Calculated properties

[TM] AuCsC2 (P42/mmc): ΔEf = 0.3 eV per atom
[r2SCAN+rVV10] Al4Ag3InCo2 (Amm2) (remark: doubtful: it includes the strain energy of another functional's geometry): ΔEf = -0.2 eV per atom
[GGA-PBEsol] Ca4P2ClI (R-3m): ΔEf = -1.6 eV per atom
[rVV10] C4H3RuO4P (Cc): ΔEf = -0.6 eV per atom
[r2SCAN+SOC] GaNbTiHf (P4mm): ΔEf = -0.3 eV per atom
[GGA-PBEsol] Cd3MgS3Te (P3m1): ΔEf = -0.7 eV per atom
[r2SCAN+rVV10] Co5W4Nb (P4/mmm) (remark: doubtful: the cells may be in different spin or electronic states, so their differences needn't come from the stated change): ΔEf = 0.4 eV per atom
[SCAN] Ge2Sn2SeTe3 (C2/m) (remark: doubtful: it includes the strain energy of another functional's geometry): ΔEf = -0.1 eV per atom